Task: estimate the r2SCAN+rVV10 result for monoclinic Cs2Y2ZrS6 in C2/m.
Answer: theoretical E_gap 2.24 eV

Task: estimate the r²SCAN result for monoclinic CsAgIrF6 in C2.
Answer: theoretical E_gap 0.56 eV

Task: estimate the HSE result for tetragonal Fe2Co4Zn2C in I4/mmm.
Answer: theoretical E_gap 0.00 eV

Task: estimate the HSE result for rhombohedral Rb2MgNp3O12 in R-3m.
Answer: theoretical E_gap 2.88 eV

Q: What does r²SCAN give for tetragonal TiRuRhZn in P4mm?
A: The theoretical E_gap is 0.00 eV.

Q: What does r²SCAN give for orthorhombic La2Cu2Sn3 in Cmcm?
A: The theoretical E_gap is 0.00 eV.

Task: estimate the HSE result for Ba8Se3S4 in C2/m.
Answer: theoretical E_gap 0.00 eV

Task: estimate the r2SCAN+U result for monoclinic RbPu(SO4)2 in P2/c.
Answer: theoretical E_gap 1.84 eV

Task: estimate the r²SCAN result for hexagonal Yb4OCl6 in P63mc.
Answer: theoretical E_gap 0.95 eV

Q: What does HSE give for orthorhombic BiCuHfS4 in Imma?
A: The theoretical E_gap is 1.18 eV.

Q: What does HSE give for PbNi2F6 in P-31m?
A: The theoretical E_gap is 5.66 eV.

Task: estimate the HSE result for triclinic C12H13NO5 in P-1.
Answer: theoretical E_gap 3.58 eV